With HSE06, we obtain for the (110) surface of LiTa3O8 in C2/c (ending in O over O, from the bulk band edges) a CBM depth below vacuum of 5.19 eV.
With HSE06, we obtain for tetragonal KAgSe(100) in P4/nmm, #129 (KAgSe termination above KAgSe, from the bulk band edges) a CBM depth below vacuum of 2.82 eV.
With r2SCAN, we obtain for hexagonal caesium dithionate(10-10) in P63mc, #186 (a half layer of Cs termination above O, from the bulk band edges) a CBM depth below vacuum of -0.20 eV.
With r2SCAN+rVV10, we obtain for monoclinic ordered SrTe0.75S0.25(010) in P2/c, #13 (2 Te termination above 2 Sr, from the bulk band edges) a CBM depth below vacuum of 2.81 eV.
Calculations on the (001) surface of orthorhombic Y2TiO5 in Pnma (ending in YO over O, from the bulk band edges) with r2SCAN yield a CBM depth below vacuum of 1.87 eV.
Calculations on the (010) surface of LiIO3 in Pna21 (ending in O over O, from the bulk band edges) with r2SCAN yield a CBM depth below vacuum of 3.41 eV.
Calculations on monoclinic Ba2Cu2Cd2S5(001) in C2/m, #12 (a half layer of S termination above S and Ba, from the bulk band edges) with HSE06 yield a CBM depth below vacuum of 3.87 eV.
Calculations on skutterudite iridium triphosphide(310) (P (out of 3 P) termination above 2 Ir, from the bulk band edges) with HSE06 yield a CBM depth below vacuum of 3.74 eV.